hexagonal InN (indium(III) nitride) (space group P6_3mc), perfect a-type screw dislocation in the basal plane, Burgers vector 1/3⟨11-20⟩, line along ⟨11-20⟩, core structure: shuffle set, in the middle of a six-membered ring, dipole array with cores 17 Å apart by r2SCAN meta-GGA (remark: not checked against measurements; the cell has little or no gap, so it may not be converged) => shortest In-N bond length at the dislocation core 2.15 Å, largest In–N bond distance in the core region 2.30 Å